Calculated properties

HSE06 gives orthorhombic KBiO3 in Cmcm, No. 63 a theoretical direct band gap of 2.73 eV, a theoretical E_gap with SO coupling of 2.75 eV, a crystal density of 5.60 g/cm^3 and an energy above the convex hull of competing phases of 54 meV atom⁻¹. Experiment gives KBiO3 (phase not stated) a band gap of 2.04 eV.
r2SCAN gives monoclinic PbAs2O6 in C2/c, No. 15 a theoretical direct band gap of 3.32 eV.
HSE06 predicts that hexagonal La3AlTiS7 in P6_3, No. 173 has a theoretical direct band gap of 1.29 eV.
HSE06 gives Ag4(SO4)Te in P213 a theoretical direct band gap of 1.75 eV, a crystal density of 6.21 g/cm^3 and an energy above the convex hull of competing phases of -20 meV atom⁻¹.
HSE06 gives rhombohedral Ba3Ge2H2O6 in R-3m, No. 166 a theoretical direct band gap of 5.74 eV.
HSE06 predicts that trigonal AsO in P3m1, No. 156 has a theoretical direct band gap of 4.28 eV and a theoretical E_gap with SO coupling of 4.17 eV.
HSE06 gives trigonal LaGaTeO6 in P-31c, No. 163 a theoretical direct band gap of 5.35 eV and a theoretical E_gap with SO coupling of 5.28 eV.
HSE06 gives RbLaTa2O7 in P4/mmm a theoretical direct band gap of 4.07 eV and a crystal density of 6.84 g/cm^3.